Calculated properties

Hf0.5Zr0.5O2/SiO2 on Si(001), O atom (bonded to 3 Zr at 2.02 to 2.45 Å and 1 Hf at 2.22 Å; 2.3 Å from the defect's centre; 2.7 Å into the amorphous Hf0.5Zr0.5O2 from the SiO2/Hf0.5Zr0.5O2 interface nearest the channel's lower face) at an O vacancy (charge +2; 0.9 Å into the amorphous Hf0.5Zr0.5O2 from the SiO2/Hf0.5Zr0.5O2 interface nearest the channel's lower face) in a stack by PBEsol ΔSCF on HSE06 geometries (remark: atoms' shifts narrowly missed their lab check; one small model of the interface; includes a wider rearrangement of the stack; atoms move off their sites; without the defect, a final state kept from drawing electrons into an empty level; a final state kept from drawing electrons into an empty level) -> O 1s core-level shift relative to the same atom in the defect-free structure 0.22 eV, O 1s chemical shift due to initial-state effects, relative to the same atom in the defect-free system 0.28 eV, O 1s ΔBE, final-state part (with defect minus without, same atom) -0.06 eV
Mo(110)/w-Al₀.₆₇Sc₀.₃₃N(0001)/Mo(110) capacitor in short circuit, 8 cation planes thick, ordered alloy with zigzag chains of the rarer cation, bcc Mo strained to fit the film, single domain, with Ti in place of the metal of the electrode's first plane at its top interface, polarized toward the top interface by LDA on r2SCAN+rVV10 geometries (remark: not checked against measurements; an interface reacted) -> out-of-plane electric field in the film (negative when opposite to the polarization) -1.1 MV/cm
hexagonal gallium nitride, Liᵢ-P_N associate, in its lowest form at each charge by DD-r2SCAN (remark: not checked against measurements) -> Ω_rel for q = +1 with E_F at the valence-band maximum 18.7 Å3, V_rel (q = +1, E_F = CBM) 24.8 Å3, rate of change of the formation energy with equibiaxial tensile strain in (001), charge +1, Fermi level at the top of the valence band -389 meV/%, strain derivative of the defect formation energy for uniaxial stress along [100] (tensile strain positive), charge state +1, E_F at the VBM, minimum over defect orientations -133 meV/%, formation energy change per unit tensile strain under [100] uniaxial stress, highest value over orientations, q = +1, E_F at the valence band maximum -126 meV/%
layered hexagonal phase of GaN containing zinc at 16.7% and hafnium at 16.7% of the cation sites, constrained to stay flat, clamped to the wurtzite phase's (0001) plane at 0% biaxial strain, one quasi-random Ga32Zn8Hf8N48 cell by PBEsol (remark: the same calculation in HSE06 missed its lab check) -> calculated energy gap (counting any defect levels) 1.3 eV
one H atom filling a monovacancy 4.2 Å beneath the Ru(0001) surface, H sits at the side of the vacancy, whose formation is included by rev-vdW-DF2 -> H height above the topmost atoms of the clean surface -4.91 Å, H displacement from the ideal lattice site 1.37 Å, r(H–nearest Ru) 1.96 Å, net Bader charge of H -0.14 e, maximum relaxation distance of any host atom 0.05 Å
ordered In₀.₅Ga₀.₅As, In primary knock-on atom (PKA), CuAu-ordered zinc blende structure, bonded to 4 As, 144-atom cell at 0 K, kicked along [-0.48 -0.73 1], 14° from pointing at a bonded neighbour, on a line that passes 0.6 Å from the As atom 2.5 Å ahead, one trajectory after a recoil of 10.9 eV by r2SCAN molecular dynamics -> time to peak potential energy 151.1 fs, PKA displacement magnitude Δr at maximum E_pot 1.96 Å, minimum As–As distance reached in the cell 2.18 Å, As–Ga distance of closest approach in the simulation cell 2.32 Å, As–In distance of closest approach in the simulation cell 1.94 Å, minimum Ga–Ga distance reached in the cell 3.53 Å
MoP (molybdenum phosphide) (P6̄m2), W dissolved, rich limits set by the pure elements or spontaneous vacancies, ignoring other compounds by PBEsol on r2SCAN geometries (remark: not checked against measurements; this route is in doubt) -> equilibrium E_a for interstitial diffusion from the ground-state site, Mo-rich 8.12 eV, equilibrium E_a for interstitial diffusion from the ground-state site, P-rich 9.64 eV
gaseous RuHCl2, name: dichlorohydridoruthenium by G0W0@ωB97X-D3(BJ)//ωB97X-D3(BJ) (remark: not checked against measurements) -> ionization energy of occupied level 1, counted from the highest, degenerate levels grouped 10.2 eV, ionization energy of occupied level 2, counted from the highest, degenerate levels grouped 10.5 eV, ionization energy of occupied level 3, counted from the highest, degenerate levels grouped 11.0 eV, ionization energy of occupied level 4, counted from the highest, degenerate levels grouped 11.6 eV, ionization energy of occupied level 5, counted from the highest, degenerate levels grouped 11.7 eV, ionization energy of occupied level 6, counted from the highest, degenerate levels grouped 12.3 eV
alpha-Al2O3 (R-3c), Ni on Al's site, charge 0, spin 1/2, about C1 symmetry, nucleus: O with 1 Ni at 1.87 Å and 3 Al at 1.87 to 2.00 Å, 1.87 Å from the atom with the most spin by HSE06 -> ¹⁷O HFC principal value A_ii (lowest in magnitude) -3.77 MHz, ¹⁷O HFC principal value A_ii (second largest in magnitude) -3.97 MHz, ¹⁷O A-tensor eigenvalue of largest magnitude 12.2 MHz, core-polarization contribution to the ¹⁷O isotropic hyperfine coupling constant -5.73 MHz
the aqueous cleavage of the Si-O bond of Si(CH2OH)(OH)2-OSiH3 (a cluster model of a low-k film or a silane's monolayer) by H3PO4, 3 further explicit waters, etchant at 1 mol/L, associative path by r2SCAN-D4/SMD//B3LYP-D4 (remark: this method missed its lab check; in ωB97M-V/SMD it lies below a neighboring minimum, so is no barrier from that side) -> first transition-state free energy referenced to the reactants at infinite separation (silicon–oxygen bond formation, 25 °C) 38.7 kJ mol⁻¹
Si₂N₂O (disilicon dinitride oxide), N primary knock-on atom (PKA), sinoite structure, axes c < b < a, bonded to 3 Si, 200-atom cell at 0 K, kicked along [-0.36 -1 0.1], 69° from pointing at a bonded neighbour, on a line that passes 0.2 Å from the O atom 4.1 Å ahead, one trajectory after a recoil of 17.2 eV by RPBE on r2SCAN geometries (remark: not checked against measurements) -> stored energy E_stored of the displacement damage after structural relaxation 9.14 eV
a 4-layer stack of WSe2 in AbA BcB CbC AcA stacking, sites lettered from the bottom, anions in capitals by optB86b-vdW (remark: not checked against measurements; sensitive to the choice of valence shells) -> binding energy per pair of adjacent layers 25.00 meV/Å^2
abstraction Ta(CH₃)₃Cl₂(g) + CH₃(g) → Ta(CH₂)(CH₃)₂Cl₂(g) + CH₄(g) by ωB97M-V//ωB97X-D3(BJ) (remark: this method missed its lab check on activation energies) -> enthalpy of the doublet transition state relative to the separated reactants at 298 K 38.7 kJ mol⁻¹
2H-aluminum nitride, Zr_Al-B_Al associate, charge -1, spin 1, about Cs symmetry, nucleus: Al with 4 N at 1.83 to 1.92 Å, 3.45 Å from the atom with the most spin, mean of 2 alike by PBEsol on HSE06 geometries (remark: sensitive to the k-mesh; the isotropic part lacks core polarization) -> ²⁷Al Fermi contact coupling A_iso 12.2 MHz, ²⁷Al anisotropic hyperfine constant b (A∥ = a + 2b) 0.57 MHz
Rh (rhodium) (Fm3̄m), Sn impurity on the (111) surface, unreconstructed, with the B step (close-packed, with a triangular microfacet), on the vicinal (332) surface with terraces 12.3 Å wide, one Sn per 8.0 Å of step, with Sn in place of a top-layer Rh atom in the terrace's middle by PBEsol (remark: converged only to about 0.04 eV) -> work function change relative to the clean surface 0.00 eV
amorphous-phase ZnSnO₃, reaction Zn-O + NH3 → Zn-NH2 + H-O of one molecule with one Zn-O bond, at one 1.92 Å bond picked for a low transition state, with the attacked Zn bonded to 4 O, and the leaving O to 2 Zn and 1 Sn at angles of 123° and 125° to the bond, at the transition state by r2SCAN+rVV10 (remark: a learned potential made the glass; other bonds change too; the attacked bond doesn't fully break) -> Bader charge on the attacked Zn atom 1.30 e, Bader charge of the leaving oxygen -1.28 e, q_Bader(N of the molecule) -1.44 e, Bader charge q(H) of the transferred atom 0.59 e